Relaxed structures from a DFT study of the reaction GeH3SiH3(g) + H* → GeH3* + SiH4(g) (exchange with a surface group; the two bonds swap partners) at a surface Sn atom next to Ge on H-covered Ge(001)-2×1

They can include metastable forms and reference structures, such as a clean host or a free molecule. Learned potentials proposed many of the starting structures, and made any amorphous part.

A slab (Ge112H54SiSn), relaxed in r2SCAN+rVV10 with the first 64 atoms held:
168
Lattice="16.001 0 0 0 16.001 0 0 0 27.5" pbc="T T F"
H 2 0.829 6
H 6 0.829 6
H 10.001 0.829 6
H 14.001 0.829 6
H 2 3.171 6
H 6 3.171 6
H 10.001 3.171 6
H 14.001 3.171 6
H 2 4.829 6
H 6 4.829 6
H 10.001 4.829 6
H 14.001 4.829 6
H 2 7.171 6
H 6 7.171 6
H 10.001 7.171 6
H 14.001 7.171 6
H 2 8.83 6
H 6 8.83 6
H 10.001 8.83 6
H 14.001 8.83 6
H 2 11.172 6
H 6 11.172 6
H 10.001 11.172 6
H 14.001 11.172 6
H 2 12.83 6
H 6 12.83 6
H 10.001 12.83 6
H 14.001 12.83 6
H 2 15.172 6
H 6 15.172 6
H 10.001 15.172 6
H 14.001 15.172 6
Ge 2 2 7
Ge 6 2 7
Ge 10.001 2 7
Ge 14.001 2 7
Ge 2 6 7
Ge 6 6 7
Ge 10.001 6 7
Ge 14.001 6 7
Ge 2 10.001 7
Ge 6 10.001 7
Ge 10.001 10.001 7
Ge 14.001 10.001 7
Ge 2 14.001 7
Ge 6 14.001 7
Ge 10.001 14.001 7
Ge 14.001 14.001 7
Ge 0 2 8.414
Ge 4 2 8.414
Ge 8.001 2 8.414
Ge 12.001 2 8.414
Ge 0 6 8.414
Ge 4 6 8.414
Ge 8.001 6 8.414
Ge 12.001 6 8.414
Ge 0 10.001 8.414
Ge 4 10.001 8.414
Ge 8.001 10.001 8.414
Ge 12.001 10.001 8.414
Ge 0 14.001 8.414
Ge 4 14.001 8.414
Ge 8.001 14.001 8.414
Ge 12.001 14.001 8.414
Ge 4.033 0 9.822
Ge 7.967 0.001 9.822
Ge 12.034 -0.001 9.817
Ge 15.972 -0.001 9.819
Ge 4.029 3.998 9.821
Ge 7.973 4.002 9.827
Ge 12.029 4.001 9.823
Ge 15.972 3.999 9.819
Ge 4.035 8 9.826
Ge 7.967 8 9.826
Ge 12.025 8.001 9.826
Ge 15.969 8.001 9.82
Ge 4.029 12.003 9.82
Ge 7.973 12 9.825
Ge 12.03 12 9.823
Ge 15.972 12.002 9.82
Ge 2.001 -0.001 11.147
Ge 10.004 -0.001 11.14
Ge 2 3.999 11.149
Ge 1.999 8.001 11.147
Ge 2 12.001 11.149
Ge 10.003 4.01 11.162
Ge 9.993 8.002 11.162
Ge 10.003 11.992 11.16
Ge 5.998 0.003 11.323
Ge 5.996 3.994 11.317
Ge 14.003 3.997 11.311
Ge 6.003 7.998 11.333
Ge 13.999 8.005 11.316
Ge 5.996 12.007 11.314
Ge 14.004 12.003 11.313
Ge 14.003 15.996 11.311
Ge 2.001 1.997 12.511
Ge 10.003 1.995 12.506
Ge 1.997 6.001 12.51
Ge 9.995 6.01 12.539
Ge 1.998 10.001 12.512
Ge 9.995 9.994 12.539
Ge 2.001 14.001 12.512
Ge 10.004 14.004 12.507
Ge 5.999 2.001 12.791
Ge 14.003 1.993 12.766
Ge 5.989 5.983 12.786
Ge 14.003 5.999 12.765
Ge 5.989 10.014 12.779
Ge 14.004 10.008 12.775
Ge 5.999 14.005 12.783
Ge 14.003 14.001 12.776
Ge 0.111 1.992 14.06
Ge 3.878 1.997 14.081
Ge 8.125 1.977 14.071
Ge 11.893 1.99 14.056
Ge 8.095 5.936 14.087
Ge 0.109 6.005 14.06
Ge 3.873 5.998 14.078
Ge 11.904 6.005 14.07
Ge 0.116 10.002 14.07
Ge 3.877 10.002 14.074
Ge 11.898 10.003 14.079
Ge 8.091 10.068 14.079
Ge 0.117 14 14.069
Ge 3.881 14.002 14.075
Ge 8.123 14.025 14.064
Ge 11.887 14.003 14.065
Ge 0.746 -0.001 15.331
Ge 8.764 -0.001 15.338
Ge 11.258 -0.001 15.331
Ge 0.718 3.999 15.314
Ge 3.205 3.998 15.32
Ge 8.794 3.956 15.316
Ge 11.283 3.992 15.315
Ge 0.747 8 15.329
Ge 3.244 8 15.336
Ge 0.749 12.001 15.332
Ge 3.244 12.002 15.335
Ge 8.756 12.047 15.33
Ge 11.252 12.008 15.332
Ge 3.241 15.998 15.34
Ge 11.398 8.001 15.389
Sn 8.734 8.004 15.548
H 5.979 2.167 16.576
H 6.005 5.609 16.612
H 0.204 0.001 16.77
H 11.801 0.003 16.77
H 0.189 3.998 16.759
H 3.687 4.003 16.782
H 8.309 3.964 16.778
H 11.805 3.983 16.762
H 0.207 7.996 16.77
H 3.78 8 16.778
H 12.088 7.999 16.764
H 0.21 12.002 16.773
H 3.779 12.001 16.777
H 8.219 12.039 16.772
H 11.785 12.018 16.775
H 3.773 15.995 16.783
H 8.224 15.996 16.777
H 8.126 8.017 17.156
Ge 5.992 2.713 18.005
Si 6.007 5.09 18.006
H 4.758 2.167 18.719
H 7.234 2.156 18.698
H 4.807 5.617 18.704
H 7.222 5.596 18.694

A slab (Ge112H54SiSn), relaxed in r2SCAN+rVV10 with the first 64 atoms held:
168
Lattice="16.001 0 0 0 16.001 0 0 0 27.5" pbc="T T F"
H 2 0.829 6
H 6 0.829 6
H 10.001 0.829 6
H 14.001 0.829 6
H 2 3.171 6
H 6 3.171 6
H 10.001 3.171 6
H 14.001 3.171 6
H 2 4.829 6
H 6 4.829 6
H 10.001 4.829 6
H 14.001 4.829 6
H 2 7.171 6
H 6 7.171 6
H 10.001 7.171 6
H 14.001 7.171 6
H 2 8.83 6
H 6 8.83 6
H 10.001 8.83 6
H 14.001 8.83 6
H 2 11.172 6
H 6 11.172 6
H 10.001 11.172 6
H 14.001 11.172 6
H 2 12.83 6
H 6 12.83 6
H 10.001 12.83 6
H 14.001 12.83 6
H 2 15.172 6
H 6 15.172 6
H 10.001 15.172 6
H 14.001 15.172 6
Ge 2 2 7
Ge 6 2 7
Ge 10.001 2 7
Ge 14.001 2 7
Ge 2 6 7
Ge 6 6 7
Ge 10.001 6 7
Ge 14.001 6 7
Ge 2 10.001 7
Ge 6 10.001 7
Ge 10.001 10.001 7
Ge 14.001 10.001 7
Ge 2 14.001 7
Ge 6 14.001 7
Ge 10.001 14.001 7
Ge 14.001 14.001 7
Ge 0 2 8.414
Ge 4 2 8.414
Ge 8.001 2 8.414
Ge 12.001 2 8.414
Ge 0 6 8.414
Ge 4 6 8.414
Ge 8.001 6 8.414
Ge 12.001 6 8.414
Ge 0 10.001 8.414
Ge 4 10.001 8.414
Ge 8.001 10.001 8.414
Ge 12.001 10.001 8.414
Ge 0 14.001 8.414
Ge 4 14.001 8.414
Ge 8.001 14.001 8.414
Ge 12.001 14.001 8.414
Ge 4.03 -0.001 9.819
Ge 7.969 0 9.82
Ge 12.039 -0.001 9.816
Ge 15.972 0 9.821
Ge 4.029 3.999 9.82
Ge 7.973 4.002 9.826
Ge 12.029 4.003 9.825
Ge 15.97 4 9.821
Ge 4.033 7.999 9.826
Ge 7.968 8 9.826
Ge 12.025 7.999 9.83
Ge 15.967 8 9.824
Ge 4.027 12.003 9.817
Ge 7.973 12 9.824
Ge 12.033 12.001 9.821
Ge 15.972 12.002 9.82
Ge 2.001 0 11.148
Ge 2 4 11.15
Ge 2 12.001 11.149
Ge 10.008 15.997 11.134
Ge 10.002 4.014 11.164
Ge 1.999 7.999 11.15
Ge 9.992 7.996 11.167
Ge 10.006 11.994 11.154
Ge 14.004 -0.001 11.316
Ge 5.997 3.998 11.314
Ge 14.002 3.999 11.316
Ge 6.003 7.998 11.33
Ge 13.998 7.999 11.324
Ge 5.994 12.009 11.308
Ge 14.004 12.003 11.314
Ge 5.996 15.999 11.313
Ge 2.001 2 12.512
Ge 10.012 1.992 12.495
Ge 1.998 6 12.515
Ge 1.999 10.001 12.512
Ge 10.001 9.997 12.53
Ge 2.001 14.001 12.511
Ge 10.005 14.004 12.504
Ge 9.986 6.008 12.556
Ge 5.995 1.996 12.773
Ge 14.005 1.998 12.777
Ge 5.989 5.987 12.788
Ge 13.999 5.993 12.783
Ge 5.985 10.017 12.769
Ge 14.004 10.009 12.777
Ge 5.999 14.004 12.778
Ge 14.003 14.001 12.778
Ge 8.123 1.967 14.035
Ge 0.118 1.999 14.069
Ge 3.883 1.999 14.073
Ge 11.888 1.994 14.063
Ge 8.083 5.934 14.109
Ge 0.115 5.999 14.072
Ge 3.877 5.996 14.08
Ge 11.893 5.998 14.092
Ge 0.117 10.002 14.071
Ge 3.879 10.003 14.073
Ge 11.898 10.004 14.079
Ge 8.09 10.078 14.054
Ge 0.118 14.001 14.07
Ge 3.883 14.001 14.07
Ge 8.121 14.024 14.059
Ge 11.885 14.003 14.065
Ge 0.753 0 15.331
Ge 3.248 -0.001 15.332
Ge 8.758 0.002 15.324
Ge 11.251 -0.001 15.329
Ge 8.757 3.927 15.316
Ge 0.748 3.998 15.332
Ge 3.242 3.996 15.337
Ge 11.251 3.983 15.336
Ge 0.751 8.001 15.33
Ge 3.247 8.001 15.335
Ge 0.751 12.002 15.332
Ge 3.245 12.003 15.333
Ge 8.753 12.046 15.322
Ge 11.248 12.008 15.331
Ge 11.392 8.007 15.397
Sn 8.729 8.032 15.536
H 6.219 5.835 16.744
H 0.215 -0.001 16.773
H 3.784 -0.001 16.774
H 8.209 0.014 16.76
H 11.787 0.001 16.771
H 8.207 3.851 16.752
H 0.21 3.995 16.773
H 3.771 3.993 16.781
H 11.772 3.965 16.783
H 0.214 8.002 16.772
H 3.782 8.003 16.777
H 12.068 8.012 16.778
H 0.213 12.003 16.773
H 3.78 12.008 16.775
H 8.21 12.029 16.762
H 11.777 12.017 16.776
H 8.106 8.144 17.139
H 9.599 5.924 17.802
Ge 6.391 5.84 18.263
H 5.575 4.677 18.825
H 5.789 7.138 18.792
Si 8.665 5.637 18.922
H 8.933 4.26 19.407
H 8.947 6.596 20.02

A slab (Ge112H54SiSn), relaxed in r2SCAN+rVV10 with the first 64 atoms held:
168
Lattice="16.001 0 0 0 16.001 0 0 0 27.5" pbc="T T F"
H 2 0.829 6
H 6 0.829 6
H 10.001 0.829 6
H 14.001 0.829 6
H 2 3.171 6
H 6 3.171 6
H 10.001 3.171 6
H 14.001 3.171 6
H 2 4.829 6
H 6 4.829 6
H 10.001 4.829 6
H 14.001 4.829 6
H 2 7.171 6
H 6 7.171 6
H 10.001 7.171 6
H 14.001 7.171 6
H 2 8.83 6
H 6 8.83 6
H 10.001 8.83 6
H 14.001 8.83 6
H 2 11.172 6
H 6 11.172 6
H 10.001 11.172 6
H 14.001 11.172 6
H 2 12.83 6
H 6 12.83 6
H 10.001 12.83 6
H 14.001 12.83 6
H 2 15.172 6
H 6 15.172 6
H 10.001 15.172 6
H 14.001 15.172 6
Ge 2 2 7
Ge 6 2 7
Ge 10.001 2 7
Ge 14.001 2 7
Ge 2 6 7
Ge 6 6 7
Ge 10.001 6 7
Ge 14.001 6 7
Ge 2 10.001 7
Ge 6 10.001 7
Ge 10.001 10.001 7
Ge 14.001 10.001 7
Ge 2 14.001 7
Ge 6 14.001 7
Ge 10.001 14.001 7
Ge 14.001 14.001 7
Ge 0 2 8.414
Ge 4 2 8.414
Ge 8.001 2 8.414
Ge 12.001 2 8.414
Ge 0 6 8.414
Ge 4 6 8.414
Ge 8.001 6 8.414
Ge 12.001 6 8.414
Ge 0 10.001 8.414
Ge 4 10.001 8.414
Ge 8.001 10.001 8.414
Ge 12.001 10.001 8.414
Ge 0 14.001 8.414
Ge 4 14.001 8.414
Ge 8.001 14.001 8.414
Ge 12.001 14.001 8.414
Ge 4.031 0 9.821
Ge 7.969 0 9.821
Ge 12.035 0 9.819
Ge 15.971 0 9.822
Ge 4.028 3.998 9.819
Ge 7.973 4.001 9.824
Ge 12.031 4 9.823
Ge 15.971 3.999 9.82
Ge 4.033 8.001 9.826
Ge 7.969 8.001 9.826
Ge 12.026 8 9.829
Ge 15.967 8.001 9.823
Ge 4.029 12.002 9.819
Ge 7.973 12 9.824
Ge 12.03 12 9.823
Ge 15.971 12.002 9.82
Ge 2.001 0 11.149
Ge 10.004 0.001 11.142
Ge 1.999 3.999 11.149
Ge 1.999 8.001 11.149
Ge 2 12.001 11.149
Ge 10.003 4.008 11.158
Ge 9.994 8.001 11.165
Ge 10.003 11.992 11.159
Ge 5.999 0 11.318
Ge 14.003 0 11.318
Ge 5.995 3.993 11.311
Ge 14.004 3.997 11.314
Ge 6.004 8.001 11.328
Ge 13.999 8.001 11.323
Ge 5.996 12.007 11.312
Ge 14.004 12.004 11.314
Ge 2.001 2 12.512
Ge 10.004 1.998 12.507
Ge 1.997 5.999 12.511
Ge 9.994 6.004 12.537
Ge 1.998 10.001 12.512
Ge 9.994 9.997 12.54
Ge 2.001 14.001 12.513
Ge 10.004 14.004 12.506
Ge 6 1.997 12.781
Ge 14.003 1.999 12.78
Ge 5.988 5.985 12.773
Ge 14.004 5.992 12.776
Ge 5.99 10.016 12.777
Ge 14.004 10.009 12.778
Ge 6 14.003 12.781
Ge 14.004 14.002 12.778
Ge 0.118 1.999 14.071
Ge 3.883 1.999 14.073
Ge 8.122 1.979 14.064
Ge 11.886 1.998 14.068
Ge 8.089 5.929 14.073
Ge 0.117 5.998 14.071
Ge 3.878 5.997 14.071
Ge 11.896 5.993 14.077
Ge 0.117 10.002 14.072
Ge 3.878 10.004 14.072
Ge 11.897 10.006 14.081
Ge 8.09 10.071 14.081
Ge 0.118 14.001 14.071
Ge 3.883 14.001 14.073
Ge 8.123 14.022 14.064
Ge 11.886 14.003 14.065
Ge 0.752 0 15.333
Ge 3.247 0 15.334
Ge 8.76 0 15.332
Ge 11.254 -0.001 15.331
Ge 0.751 3.999 15.333
Ge 3.246 3.998 15.334
Ge 8.755 3.956 15.334
Ge 11.251 3.992 15.337
Ge 0.751 8 15.33
Ge 3.249 8 15.33
Ge 0.75 12.002 15.334
Ge 3.245 12.002 15.335
Ge 8.757 12.048 15.337
Ge 11.254 12.012 15.338
Ge 11.391 7.998 15.379
Sn 8.724 7.996 15.534
H 12.092 7.996 16.749
H 0.215 -0.001 16.774
H 3.783 0 16.776
H 8.218 -0.001 16.771
H 11.792 -0.001 16.772
H 0.213 3.998 16.775
H 3.783 4.001 16.776
H 8.214 3.966 16.775
H 11.787 3.983 16.779
H 0.216 7.999 16.773
H 3.786 8 16.772
H 0.211 12.001 16.775
H 3.782 12.001 16.777
H 8.215 12.043 16.777
H 11.796 12.031 16.778
H 8.086 7.986 17.132
H 10.08 9.936 17.884
H 10.379 6.278 18.17
H 12.189 9.56 18.994
Si 10.72 9.392 19.11
Ge 10.164 7.111 19.432
H 8.704 6.965 19.849
H 10.239 10.174 20.277
H 11.035 6.521 20.538

A slab (Ge112H50Sn), relaxed in r2SCAN+rVV10 with the first 64 atoms held:
163
Lattice="16.001 0 0 0 16.001 0 0 0 27.5" pbc="T T F"
H 2 0.829 6
H 6 0.829 6
H 10.001 0.829 6
H 14.001 0.829 6
H 2 3.171 6
H 6 3.171 6
H 10.001 3.171 6
H 14.001 3.171 6
H 2 4.829 6
H 6 4.829 6
H 10.001 4.829 6
H 14.001 4.829 6
H 2 7.171 6
H 6 7.171 6
H 10.001 7.171 6
H 14.001 7.171 6
H 2 8.83 6
H 6 8.83 6
H 10.001 8.83 6
H 14.001 8.83 6
H 2 11.172 6
H 6 11.172 6
H 10.001 11.172 6
H 14.001 11.172 6
H 2 12.83 6
H 6 12.83 6
H 10.001 12.83 6
H 14.001 12.83 6
H 2 15.172 6
H 6 15.172 6
H 10.001 15.172 6
H 14.001 15.172 6
Ge 2 2 7
Ge 6 2 7
Ge 10.001 2 7
Ge 14.001 2 7
Ge 2 6 7
Ge 6 6 7
Ge 10.001 6 7
Ge 14.001 6 7
Ge 2 10.001 7
Ge 6 10.001 7
Ge 10.001 10.001 7
Ge 14.001 10.001 7
Ge 2 14.001 7
Ge 6 14.001 7
Ge 10.001 14.001 7
Ge 14.001 14.001 7
Ge 0 2 8.414
Ge 4 2 8.414
Ge 8.001 2 8.414
Ge 12.001 2 8.414
Ge 0 6 8.414
Ge 4 6 8.414
Ge 8.001 6 8.414
Ge 12.001 6 8.414
Ge 0 10.001 8.414
Ge 4 10.001 8.414
Ge 8.001 10.001 8.414
Ge 12.001 10.001 8.414
Ge 0 14.001 8.414
Ge 4 14.001 8.414
Ge 8.001 14.001 8.414
Ge 12.001 14.001 8.414
Ge 4.031 0 9.821
Ge 7.969 0 9.821
Ge 12.036 0 9.819
Ge 15.971 0 9.822
Ge 4.028 3.998 9.818
Ge 7.974 4.002 9.826
Ge 12.031 4.001 9.823
Ge 15.971 3.999 9.82
Ge 4.032 8 9.825
Ge 7.969 8.001 9.825
Ge 12.027 8 9.829
Ge 15.967 8.001 9.823
Ge 4.028 12.003 9.818
Ge 7.974 11.999 9.826
Ge 12.03 12 9.823
Ge 15.971 12.002 9.82
Ge 2.001 0 11.149
Ge 10.005 0 11.141
Ge 2 4 11.148
Ge 1.999 8.001 11.149
Ge 2 12.002 11.148
Ge 10.004 4.01 11.16
Ge 9.994 8 11.162
Ge 10.004 11.991 11.161
Ge 5.998 0 11.317
Ge 14.003 0 11.319
Ge 5.995 3.993 11.31
Ge 14.004 3.997 11.314
Ge 6.002 8.001 11.326
Ge 13.999 8.001 11.324
Ge 5.995 12.009 11.31
Ge 14.004 12.005 11.314
Ge 2.001 2 12.511
Ge 10.005 1.997 12.506
Ge 1.999 6 12.511
Ge 9.998 6.01 12.541
Ge 1.998 10.001 12.511
Ge 9.997 9.99 12.542
Ge 2.001 14.001 12.512
Ge 10.005 14.004 12.507
Ge 5.999 1.998 12.779
Ge 14.003 2 12.779
Ge 5.986 5.986 12.772
Ge 14.005 5.991 12.776
Ge 5.985 10.016 12.772
Ge 14.005 10.011 12.775
Ge 5.999 14.004 12.779
Ge 14.003 14.002 12.78
Ge 0.119 2 14.07
Ge 3.882 2 14.071
Ge 8.121 1.978 14.06
Ge 11.885 1.998 14.068
Ge 8.085 5.926 14.07
Ge 0.117 5.998 14.069
Ge 3.878 5.999 14.072
Ge 11.902 5.997 14.084
Ge 0.116 10.003 14.068
Ge 3.878 10.003 14.072
Ge 11.901 10.005 14.083
Ge 8.084 10.074 14.073
Ge 0.119 14.002 14.071
Ge 3.882 14.001 14.072
Ge 8.121 14.024 14.061
Ge 11.885 14.003 14.068
Ge 0.752 0.001 15.332
Ge 3.248 0.001 15.332
Ge 8.758 0.001 15.331
Ge 11.252 0 15.332
Ge 0.751 4 15.332
Ge 3.246 3.999 15.334
Ge 8.753 3.954 15.328
Ge 11.248 3.993 15.335
Ge 0.748 8.001 15.327
Ge 3.245 8.001 15.331
Ge 0.751 12.001 15.332
Ge 3.246 12.003 15.334
Ge 8.752 12.047 15.328
Ge 11.248 12.009 15.335
Ge 11.409 8.002 15.394
Sn 8.73 7.998 15.546
H 0.216 0.001 16.774
H 3.783 0.001 16.775
H 8.214 0.001 16.77
H 11.789 0.001 16.774
H 0.214 3.999 16.774
H 3.784 4.001 16.775
H 8.211 3.964 16.767
H 11.776 3.984 16.781
H 0.213 8 16.769
H 3.774 8.002 16.776
H 12.091 8.002 16.773
H 0.214 12 16.774
H 3.781 12.002 16.776
H 8.21 12.037 16.768
H 11.776 12.017 16.78
H 6.662 7.967 16.981
H 8.629 6.848 17.612
H 8.544 9.198 17.645
Ge 7.68 7.985 18.193

A slab (Ge112H50Sn), relaxed in r2SCAN+rVV10 with the first 64 atoms held:
163
Lattice="16.001 0 0 0 16.001 0 0 0 27.5" pbc="T T F"
H 2 0.829 6
H 6 0.829 6
H 10.001 0.829 6
H 14.001 0.829 6
H 2 3.171 6
H 6 3.171 6
H 10.001 3.171 6
H 14.001 3.171 6
H 2 4.829 6
H 6 4.829 6
H 10.001 4.829 6
H 14.001 4.829 6
H 2 7.171 6
H 6 7.171 6
H 10.001 7.171 6
H 14.001 7.171 6
H 2 8.83 6
H 6 8.83 6
H 10.001 8.83 6
H 14.001 8.83 6
H 2 11.172 6
H 6 11.172 6
H 10.001 11.172 6
H 14.001 11.172 6
H 2 12.83 6
H 6 12.83 6
H 10.001 12.83 6
H 14.001 12.83 6
H 2 15.172 6
H 6 15.172 6
H 10.001 15.172 6
H 14.001 15.172 6
Ge 2 2 7
Ge 6 2 7
Ge 10.001 2 7
Ge 14.001 2 7
Ge 2 6 7
Ge 6 6 7
Ge 10.001 6 7
Ge 14.001 6 7
Ge 2 10.001 7
Ge 6 10.001 7
Ge 10.001 10.001 7
Ge 14.001 10.001 7
Ge 2 14.001 7
Ge 6 14.001 7
Ge 10.001 14.001 7
Ge 14.001 14.001 7
Ge 0 2 8.414
Ge 4 2 8.414
Ge 8.001 2 8.414
Ge 12.001 2 8.414
Ge 0 6 8.414
Ge 4 6 8.414
Ge 8.001 6 8.414
Ge 12.001 6 8.414
Ge 0 10.001 8.414
Ge 4 10.001 8.414
Ge 8.001 10.001 8.414
Ge 12.001 10.001 8.414
Ge 0 14.001 8.414
Ge 4 14.001 8.414
Ge 8.001 14.001 8.414
Ge 12.001 14.001 8.414
Ge 4.031 0 9.821
Ge 7.969 0 9.821
Ge 12.035 0 9.819
Ge 15.971 0 9.822
Ge 4.029 3.998 9.819
Ge 7.973 4.002 9.825
Ge 12.03 4 9.823
Ge 15.971 3.999 9.82
Ge 4.033 8 9.825
Ge 7.969 8.001 9.825
Ge 12.027 8 9.828
Ge 15.967 8 9.823
Ge 4.029 12.003 9.819
Ge 7.973 12 9.825
Ge 12.031 12 9.823
Ge 15.971 12.002 9.82
Ge 2.001 0 11.149
Ge 10.004 0 11.142
Ge 2 3.999 11.148
Ge 1.999 8 11.149
Ge 2 12.001 11.149
Ge 10.003 4.009 11.16
Ge 9.994 8 11.161
Ge 10.004 11.992 11.159
Ge 5.998 0 11.317
Ge 14.002 0 11.319
Ge 5.996 3.994 11.312
Ge 14.003 3.997 11.315
Ge 6.002 8.001 11.326
Ge 13.999 8 11.323
Ge 5.996 12.006 11.312
Ge 14.003 12.003 11.315
Ge 2.001 2 12.512
Ge 10.004 1.997 12.507
Ge 1.997 5.999 12.512
Ge 9.996 6.008 12.538
Ge 1.998 10.001 12.512
Ge 9.997 9.994 12.537
Ge 2.001 14.001 12.512
Ge 10.003 14.004 12.508
Ge 5.999 1.997 12.78
Ge 14.002 1.999 12.78
Ge 5.989 5.988 12.775
Ge 14.002 5.992 12.778
Ge 5.989 10.013 12.776
Ge 14.002 10.008 12.778
Ge 5.999 14.003 12.78
Ge 14.002 14.001 12.78
Ge 0.118 2 14.071
Ge 3.883 1.999 14.072
Ge 8.12 1.98 14.062
Ge 11.885 1.997 14.068
Ge 8.092 5.942 14.074
Ge 0.115 5.998 14.07
Ge 3.878 5.997 14.072
Ge 11.895 5.997 14.081
Ge 0.116 10.003 14.07
Ge 3.879 10.003 14.073
Ge 11.895 10.003 14.082
Ge 8.092 10.061 14.073
Ge 0.118 14.001 14.071
Ge 3.883 14.001 14.073
Ge 8.12 14.023 14.063
Ge 11.884 14.003 14.069
Ge 0.752 0 15.333
Ge 3.247 -0.001 15.333
Ge 8.757 0.001 15.331
Ge 11.251 0 15.333
Ge 0.751 3.999 15.333
Ge 3.246 3.998 15.334
Ge 8.751 3.96 15.327
Ge 11.247 3.993 15.334
Ge 0.748 8 15.328
Ge 3.244 8 15.33
Ge 0.751 12.001 15.333
Ge 3.246 12.002 15.335
Ge 8.751 12.041 15.327
Ge 11.247 12.008 15.335
Ge 11.388 8 15.39
Sn 8.72 8.002 15.563
H 0.215 -0.001 16.774
H 3.783 0 16.776
H 8.214 0.001 16.771
H 11.788 0 16.774
H 0.213 3.999 16.775
H 3.782 4.001 16.776
H 8.212 3.965 16.768
H 11.777 3.985 16.779
H 0.214 7.999 16.77
H 3.771 7.999 16.775
H 12.074 8 16.768
H 0.213 12.001 16.775
H 3.782 12.001 16.777
H 8.211 12.031 16.768
H 11.777 12.017 16.779
H 6.199 8.212 17.869
Ge 7.708 8 17.962
H 7.974 6.664 18.649
H 8.308 9.118 18.809
